Within ωB97X-D3(BJ), gaseous CoBr⁻ (quartet, anion of: cobalt monobromide) (remark: a ground state's spin is unsure) is found to have a Co–Br distance of 2.393 angstrom.